[PBEsol] PtS4Sn in #115: electron effective mass m* = 0.55 mₑ
[r2SCAN] Ag12NiPt in #2: volume per atom = 16.6 Å³ per atom